Crystal, Space group, Case, Method, Remark, Formation energy [eV]
HfZrGe2O8, No. 6, "Ge_{Hf}⁰ defect, 48-atom cell, from the pure elements", PET-OMat-S (machine-learned potential), -, 6.04
RbNa5As2, No. 71, "V_{Na}⁰ defect (2-fold site), 32-atom cell, from the pure elements", r2SCAN meta-GGA, -, 1.62
SnGe4O9, C2, "neutral Sn-on-Ge antisite (site 1 of 3), 28-atom cell, from the pure elements", HSE06 hybrid DFT, doubtful: it includes the strain energy of another functional's geometry, 0.47
SiGe, No. 146, "H_{i}⁰ defect, 48-atom cell, Si-rich", r2SCAN meta-GGA, doubtful, 1.39
Ca9Bi3N2, P-3m1, "neutral C interstitial, 28-atom cell, from the pure elements", r²SCAN+SOC, doubtful: it includes the strain energy of another functional's geometry, -1.11
MgCd3Zn2O6, R3, "neutral O vacancy (site 4 of 4), 24-atom cell, from the pure elements", MACE-MPA-0 (machine-learned potential), -, 3.02
Y6As2SbBi3, P-1, "neutral Sb-on-As antisite, 36-atom cell, from the pure elements", HSE06 hybrid DFT, doubtful: it includes the strain energy of another functional's geometry, 0.71
CsAgZrF6, P312, "neutral H interstitial, 27-atom cell, from the pure elements", DFT-LDA, doubtful: it includes the strain energy of another functional's geometry, 0.88
Ga6Al2NP7, Pm, "neutral Ga vacancy (site 4 of 6), 32-atom cell, from the pure elements", DFT (PBEsol), doubtful, 4.46
In7As2Sb5, No. 1, "As_{Sb}⁰ defect (site 3 of 5), 42-atom cell, from the pure elements", r²SCAN+D4, doubtful: it includes the strain energy of another functional's geometry, -0.20
Ba2IrAgC, No. 123, "Ir_{Ag}⁰ defect, 30-atom cell, from the pure elements", TM, doubtful: it includes the strain energy of another functional's geometry, 1.46
TaVRh6, No. 123, "H_{i}⁰ defect, 32-atom cell, from the pure elements", r2SCAN meta-GGA, -, 0.22